| Formula | System | Method | Remark | Result |
|---|---|---|---|---|
| P-substituted 2H-WS₂ (P63/mmc, 1.56% of S replaced, N_P = 5.7×10²⁰ cm⁻³) | bulk layered material, ordered neutral dopants, lattice constants fixed at pristine r2SCAN+rVV10 values, SOC neglected | TASK on r2SCAN+rVV10 geometries | the same calculation in HSE06 missed its lab check | optical effective mass (undoped host with as many holes in rigid bands) 0.740 m_e; unscreened plasma energy (undoped host with as many holes in rigid bands) 1.04 eV |
| P-substituted 2H-WSe₂ (P63/mmc, 1.56% of Se replaced, N_P = 5.0×10²⁰ cm⁻³) | bulk layered material, ordered neutral dopants, lattice constants fixed at pristine r2SCAN+rVV10 values, SOC neglected | TASK on r2SCAN+rVV10 geometries | the same calculation in HSE06 missed its lab check; the sampled k-points may miss some valleys | optical effective mass (undoped host with as many holes in jellium) 0.837 m_e; unscreened plasma energy (undoped host with as many holes in jellium) 0.911 eV |
| P-4m2 phase of Si₃Ge with tellurium substituted for 2.08% of its silicon atoms (7.5×10²⁰ dopants per cm³) | ordered alloy, periodic array of neutral dopants, site beside 2 Si and 2 Ge, at the undoped r2SCAN lattice, site symmetry mm2, no spin-orbit coupling | HSE06 on r2SCAN geometries | this method missed its lab check; another form is close in energy, and other methods may prefer it | optical effective mass (undoped host with as many electrons in rigid bands) 0.446 m_e; unscreened plasma energy (undoped host with as many electrons in rigid bands) 2.16 eV |
| 4H polytype of SiC (P6₃mc) with indium substituted for 2.08% of its silicon atoms (1.0×10²¹ dopants per cm³) | periodic neutral impurity centers of 3m symmetry, hexagonal site with a first shell of 4 C, pristine r2SCAN lattice vectors, non-SOC calculation | r2SCAN | the same calculation in HSE06 missed its lab check; another form is close in energy, and other methods may prefer it | optical effective mass (undoped host with as many holes in rigid bands) 1.08 m_e; unscreened plasma energy (undoped host with as many holes in rigid bands) 1.13 eV |
| 2H-WSe2 (P63/mmc) with Nb on 12.5% of the W sites (2.0×10²¹ cm⁻³) | bulk layered crystal, periodic array of neutral dopants, at the undoped r2SCAN+rVV10 lattice, no spin-orbit coupling | TASK on r2SCAN+rVV10 geometries | the same calculation in HSE06 missed its lab check | optical effective mass (undoped host with as many holes in rigid bands) 0.867 m_e; unscreened plasma energy (undoped host with as many holes in rigid bands) 1.79 eV |
| bulk SiGe (F-43m) in which 3.12% of the germanium sites are occupied by gallium (impurity density 7.3×10²⁰ cm⁻³) | ordered alloy, periodically repeated neutral dopants, lattice constants fixed at the undoped r2SCAN values, no SOC | HSE06 on r2SCAN geometries | this method missed its lab check | optical effective mass (undoped host with as many holes in rigid bands) 0.323 m_e; unscreened plasma energy (undoped host with as many holes in rigid bands) 1.77 eV |
| substitutional Si_(1−x)Tl_x (Fd-3m, x = 3.12%, [Tl] = 1.5×10²¹ cm⁻³) | neutral dopants in a periodic supercell, undoped r2SCAN lattice parameters, without SOC | TASK on r2SCAN geometries | the same calculation in HSE06 missed its lab check | optical effective mass (undoped host with as many holes in rigid bands) 0.362 m_e; unscreened plasma energy (undoped host with as many holes in rigid bands) 2.43 eV |
| P-4m2 Si₃Ge with 3.12% of the Ge atoms replaced by P (3.8×10²⁰ cm⁻³) | ordered alloy, periodically repeated neutral dopants, lattice constants fixed at the undoped r2SCAN values, no SOC | r2SCAN | the same calculation in HSE06 missed its lab check | optical effective mass (undoped host with as many electrons in rigid bands) 0.432 m_e; unscreened plasma energy (undoped host with as many electrons in rigid bands) 1.10 eV |
| heavily antimony-doped Si₃Ge (P-4m2) with 12.5% germanium-site substitution (1.5×10²¹ cm⁻³) | ordered alloy, periodically repeated neutral dopants, lattice constants fixed at the undoped r2SCAN values, no SOC | TASK on r2SCAN geometries | the same calculation in HSE06 missed its lab check; the sampled k-points may miss some valleys | optical effective mass (undoped host with as many electrons in jellium) 0.450 m_e; unscreened plasma energy (undoped host with as many electrons in jellium) 2.15 eV |
| 4H polytype of SiC (P6₃mc) with antimony substituted for 2.08% of its silicon atoms (1.0×10²¹ dopants per cm³) | periodic neutral impurity centers of 3m symmetry, hexagonal site with a first shell of 4 C, pristine r2SCAN lattice vectors, non-SOC calculation | TASK on r2SCAN geometries | the same calculation in HSE06 missed its lab check; another form is close in energy, and other methods may prefer it | optical effective mass (undoped host with as many electrons in rigid bands) 0.416 m_e; unscreened plasma energy (undoped host with as many electrons in rigid bands) 1.83 eV |
| heavily indium-doped Si₃Ge (P-4m2) with 12.5% germanium-site substitution (1.5×10²¹ cm⁻³) | ordered alloy, periodically repeated neutral dopants, lattice constants fixed at the undoped r2SCAN values, no SOC | TASK on r2SCAN geometries | the same calculation in HSE06 missed its lab check | optical effective mass (undoped host with as many holes in rigid bands) 0.344 m_e; unscreened plasma energy (undoped host with as many holes in rigid bands) 2.46 eV |
| Ta-doped 2H-MoS₂ (P63/mmc, 12.5% of Mo sites substituted, 2.3×10²¹ cm⁻³) | bulk layered material, ordered neutral dopants, lattice constants fixed at pristine r2SCAN+rVV10 values, SOC neglected | r2SCAN on r2SCAN+rVV10 geometries | the same calculation in HSE06 missed its lab check | optical effective mass (undoped host with as many holes in rigid bands) 0.963 m_e; unscreened plasma energy (undoped host with as many holes in rigid bands) 1.82 eV |
| Ta-substituted 2H-WS₂ (P63/mmc, 3.12% of W replaced, N_Ta = 5.7×10²⁰ cm⁻³) | bulk layered material, ordered neutral dopants, lattice constants fixed at pristine r2SCAN+rVV10 values, SOC neglected | r2SCAN on r2SCAN+rVV10 geometries | the same calculation in HSE06 missed its lab check | optical effective mass (undoped host with as many holes in rigid bands) 0.765 m_e; unscreened plasma energy (undoped host with as many holes in rigid bands) 1.02 eV |
| zinc-blende SiC (3C, F-43m) containing 4.5×10²⁰ As atoms/cm³ in place of 0.926% of the Si atoms | neutral dopants in a periodic supercell, undoped r2SCAN lattice parameters, without SOC | TASK on r2SCAN geometries | the same calculation in HSE06 missed its lab check | optical effective mass (undoped host with as many electrons in rigid bands) 0.308 m_e; unscreened plasma energy (undoped host with as many electrons in rigid bands) 1.42 eV |
| Si3Ge (P-4m2) with Al on 1.56% of the Ge sites (1.9×10²⁰ cm⁻³) | ordered alloy, periodic array of neutral dopants, at the undoped r2SCAN lattice, no spin-orbit coupling | TASK on r2SCAN geometries | the same calculation in HSE06 missed its lab check | optical effective mass (undoped host with as many holes in rigid bands) 0.286 m_e; unscreened plasma energy (undoped host with as many holes in rigid bands) 0.952 eV |
| Ga-doped 3C-SiC (F-43m) with 6.25% of the Si sites substituted (3.0×10²¹ cm⁻³) | neutral dopants in a periodic supercell, undoped r2SCAN lattice parameters, without SOC | LAK on r2SCAN geometries | the same calculation in HSE06 missed its lab check | optical effective mass (undoped host with as many holes in rigid bands) 0.736 m_e; unscreened plasma energy (undoped host with as many holes in rigid bands) 2.38 eV |
| Si (Fd-3m) with In on 1.56% of the Si sites (7.7×10²⁰ cm⁻³) | periodic array of neutral dopants, at the undoped r2SCAN lattice, no spin-orbit coupling | r2SCAN | the same calculation in HSE06 missed its lab check | optical effective mass (undoped host with as many holes in rigid bands) 0.365 m_e; unscreened plasma energy (undoped host with as many holes in rigid bands) 1.71 eV |
| heavily tellurium-doped Si₃Ge (P-4m2) with 4.17% silicon-site substitution (1.5×10²¹ cm⁻³) | ordered alloy, periodic array of neutral dopants, site beside 2 Si and 2 Ge, at the undoped r2SCAN lattice, site symmetry mm2, no spin-orbit coupling | r2SCAN | the same calculation in HSE06 missed its lab check; another form is close in energy, and other methods may prefer it; the sampled k-points may miss some valleys | optical effective mass (undoped host with as many electrons in jellium) 0.449 m_e; unscreened plasma energy (undoped host with as many electrons in jellium) 3.04 eV |
| 2H-WSe2 (P63/mmc) with Nb on 3.12% of the W sites (5.0×10²⁰ cm⁻³) | bulk layered crystal, periodic array of neutral dopants, at the undoped r2SCAN+rVV10 lattice, no spin-orbit coupling | TASK on r2SCAN+rVV10 geometries | the same calculation in HSE06 missed its lab check | optical effective mass (undoped host with as many holes in rigid bands) 0.836 m_e; unscreened plasma energy (undoped host with as many holes in rigid bands) 0.912 eV |
| Nb-doped 2H-MoSe₂ (P63/mmc, 12.5% of Mo sites substituted, 2.0×10²¹ cm⁻³) | bulk layered material, ordered neutral dopants, lattice constants fixed at pristine r2SCAN+rVV10 values, SOC neglected | HSE06 on r2SCAN+rVV10 geometries | this method missed its lab check; the sampled k-points may miss some valleys | optical effective mass (undoped host with as many holes in jellium) 0.940 m_e; unscreened plasma energy (undoped host with as many holes in jellium) 1.72 eV |
| Si3Ge (P-4m2) with B on 6.25% of the Ge sites (7.5×10²⁰ cm⁻³) | ordered alloy, periodic array of neutral dopants, at the undoped r2SCAN lattice, no spin-orbit coupling | r2SCAN | the same calculation in HSE06 missed its lab check | optical effective mass (undoped host with as many holes in rigid bands) 0.344 m_e; unscreened plasma energy (undoped host with as many holes in rigid bands) 1.74 eV |
| As-substituted 2H-MoTe₂ (P63/mmc, 2.08% of Te replaced, N_As = 5.4×10²⁰ cm⁻³) | bulk layered material, ordered neutral dopants, lattice constants fixed at pristine r2SCAN+rVV10 values, SOC neglected | LAK on r2SCAN+rVV10 geometries | the same calculation in HSE06 missed its lab check | optical effective mass (undoped host with as many holes in rigid bands) 1.18 m_e; unscreened plasma energy (undoped host with as many holes in rigid bands) 0.794 eV |
| N-substituted 2H-WS₂ (P63/mmc, 2.08% of S replaced, N_N = 7.7×10²⁰ cm⁻³) | bulk layered material, ordered neutral dopants, lattice constants fixed at pristine r2SCAN+rVV10 values, SOC neglected | LAK on r2SCAN+rVV10 geometries | the same calculation in HSE06 missed its lab check | optical effective mass (undoped host with as many holes in rigid bands) 0.776 m_e; unscreened plasma energy (undoped host with as many holes in rigid bands) 1.17 eV |
| Si3Ge (P-4m2) with Sb on 2.08% of the Si sites (7.5×10²⁰ cm⁻³) | ordered alloy, periodic array of neutral dopants, site beside 2 Si and 2 Ge, at the undoped r2SCAN lattice, site symmetry mm2, no spin-orbit coupling | TASK on r2SCAN geometries | the same calculation in HSE06 missed its lab check; another form is close in energy, and other methods may prefer it; the sampled k-points may miss some valleys | optical effective mass (undoped host with as many electrons in jellium) 0.432 m_e; unscreened plasma energy (undoped host with as many electrons in jellium) 1.55 eV |